{"formula": "isolated Lu⁰–Hg⁰ atom pair", "case": "lowest electronic state found, classical scattering, repulsive part of the potential, vs. center-of-mass energy", "xc": "scalar-relativistic r2SCAN", "remark": "not checked against measurements", "transport cross section at 100 eV [Å²]": 5.59, "transport cross section at 300 eV [Å²]": 3.66, "transport cross section at 1000 eV [Å²]": 2.19, "transport cross section at 3000 eV [Å²]": 1.29}
{"formula": "an isolated pair of neutral Re and Tl atoms", "case": "lowest electronic state found, classical scattering by the repulsive part of the potential, by centre-of-mass energy", "xc": "scalar-relativistic ωB97M-V", "remark": "not checked against measurements", "transport cross section at 100 eV [Å²]": 5.96, "transport cross section at 300 eV [Å²]": 3.88, "transport cross section at 1000 eV [Å²]": 2.29, "transport cross section at 3000 eV [Å²]": 1.34}